Simulation summary

[MACE-MPA-0 (machine-learned potential)] HfBaLi2O4 (I-42m): volume = 14.5 Å³/atom
[optB86b-vdW] Rb2ZnGeSe4 (I-42m): volume = 27.8 Å³/atom
[PBEsol] ordered Cd0.25Mg0.75S0.5Te0.5 (Pm), +1.5% biaxial strain in the (001) plane (remark: doubtful): static dielectric constant = 8.8
[r2SCAN+rVV10] Ni2V3Nb (Fmm2): density of states within about 0.2 eV of the Fermi level = 1.097 states/eV per atom